First-principles data

r2SCAN+rVV10 gives a freestanding HfO$_2$ membrane with (100) faces and 6 cation layers, derived from the polar oIII polymorph (Pca2_1) (Ps ∥ c, 1×2 supercell, clean faces, 1 Zr-for-Hf substitution(s) per 51 Å², located in the middle layers) (remark: not checked against measurements; the k-mesh can miss a band edge) an ionisation energy (mean of both faces) of 7.66 eV, an electron affinity (mean of both faces) of 3.38 eV and a calculated band gap (counting any surface states) of 4.28 eV.